MoIr3 (P63/mmc) / r²SCAN / B0 366 GPa
INa3O (P6_3/mmc, hexagonal) / r²SCAN / volume 25.2 A^3/atom
Ir3W (Pm-3m, cubic), (1 1 1) surface / r²SCAN / surface energy 2.47 J/m^2
Al2CrS4 (I222, orthorhombic) / HSE / theoretical minimum direct band gap 2.18 eV
ferrous titanate (Cc, monoclinic) / r2SCAN+U / total magnetic moment per atom 0.00 μB/atom
Fe2GeO4 (Fd-3m) / r2SCAN+rVV10 / theoretical E_gap 0.00 eV; vs observed: optical gap 2.3 eV (spinel, single crystal, approximate, optical absorption edge)
Li2MnO6Os (R3, rhombohedral) / r²SCAN / ΔEf -1.72 eV per atom
Hf2OsPtSb2 (I-42d, tetragonal) / HSE / theoretical minimum direct band gap 1.46 eV
K5AuO2I2 (Pbam) / GGA-PBE / ΔEf -1.25 eV per atom
CrMn2O6Tl (P-1, triclinic) / r2SCAN+rVV10 / ρ 5.94 g/cc / E_compound − E_competing phases 69 meV/atom / E_coh 4.95 eV per atom
FeGa2Ir3 (P-3m1, trigonal) / GGA-PBE / site magnetic moment (max.) 3.12 μ_B / spontaneous magnetization 0.58 T / absolute value of the spin polarization at EF 71 % / E(lowest non-FM order) − E(FM) 13 meV per magnetic atom
Ca4Fe2Hg3O10 (R-3m, rhombohedral) / r2SCAN+U / volume 15.3 A^3/atom
thallium(I) nitrite (P3_121, trigonal) / r2SCAN+rVV10 / ΔEf -0.47 eV per atom; vs observed: TlNO2 (cubic, Pm-3m): formation enthalpy -142 kJ/mol, or -0.368 eV/atom (298 K)
Gd2Nb3N5 (P63/mmc) / r²SCAN / site magnetic moment (max.) 6.86 μ_B / spontaneous magnetization 1.36 T / absolute value of the spin polarization at EF 58 % / E(lowest non-FM order) − E(FM) 1 meV per magnetic atom
Cu2Se2Sr (Pnnm, orthorhombic) / HSE06+D3 / volume 20.8 A^3/atom
C2CaHgO6 (R-3, rhombohedral) / HSE / theoretical E_gap 3.78 eV